Formula & Case & Theory & Remark & Initial-state O 1s core-level binding energy shift relative to the O average in the defect-free film [eV] & Initial-state oxygen 1s core-electron binding energy minus that of the same atom without the defect [eV] \\
\hline
a-InGaZnO$_{4}$ cooled at a rate of 270 × 10¹² K/s & O atom (bonded to 2 In, 1 Ga and 1 Zn; 3.65 Å from the defect) at an O vacancy holding two H (charge +2; as one H on metal and a hydroxyl; the missing O was bonded to 1 In, 1 Ga and 2 Zn; nearest metals Ga at 1.8 Å, In at 2.1 Å, Zn at 2.4 Å, Zn at 2.5 Å and In at 3.5 Å) & DFT-r2SCAN & not checked against measurements; a learned potential made the glass; without the cell's charged background, about 0.2 eV higher per unit of positive charge; with the core hole its sign may differ & 0.93 & 0.43 \\